DFT results

At the HLE17 level, BaCaSbH (P63mc, #186) shows an electron effective mass of 1.28 electron masses. According to SevenNet-l3i5 (machine-learned potential), CsSr2BiO5 (Immm) has a volume of 18.4 Å³ per atom. At the r2SCAN+D3(BJ)-ATM level, Mg2Ti3O8 (C2/m, #12) shows a computed smallest direct gap of 3.062 eV. According to GFN1-xTB (tight binding), Pd6Cu (R-3, #148) has a shear modulus (Hill average) of 15.58 GPa, a Young's modulus (Hill average) of 45.03 GPa, an elastic constant C11 of 171.9 GPa, an elastic constant C12 of 124.1 GPa, an elastic constant C13 of 117.9 GPa and an elastic constant C33 of 177.9 GPa.